Nb2Se3(10-1) (P21/m) grown on TaRuSb(110) (F-43m)
functional: r2SCAN+rVV10
remark: this method failed a lab check: work of separation
work of separation: 1.24 J/m²

HfSSe/Mo0.75W0.25Se2 vdW heterojunction
functional: r2SCAN+rVV10 with HSE06 band edges
remark: this method failed a lab check: barrier for holes
hole barrier from the lower sheet into the upper: 0.637 eV

largely disordered lanthanum/amorphous alumina interface, with 4.5 O/nm² at the interface
functional: r2SCAN with HSE06 band edges
remark: a learned potential made the glass; doubtful
hole barrier: 5.201 eV

crystalline Cr3Be/amorphous zirconia interface, with 2 O/nm² at the interface
functional: r²SCAN
remark: a learned potential made the glass; this method failed its lab check
effective work function: 3.993 eV